DFT results

crystal  system  functional  remark  log10 of the rate in s⁻¹ per unoccupied site for gas-phase reactant at 1 Torr crossing the barrier at 100 °C  log10 of the rate in s⁻¹ per unoccupied site for gas-phase reactant at 1 Torr crossing the barrier at 200 °C  log10 of the rate in s⁻¹ per unoccupied site for gas-phase reactant at 1 Torr crossing the barrier at 300 °C  log10 of the rate in s⁻¹ per unoccupied site for gas-phase reactant at 1 Torr crossing the barrier at 400 °C
α-cristobalite SiO₂(101) with single silanols (one OH per surface Si) at 4.9 per nm²  reaction O-VOCl2* + H → O-VOCl* + HCl (ligand's removal by a hydrogen atom; following O-H* + VOCl3 → O-VOCl2* + HCl; the grafted V is bonded to one O of the surface), 1.63 nm² surface cell  transition-state theory on RPBE//r2SCAN+rVV10  not checked against measurements  4.7  5.0  5.3  5.4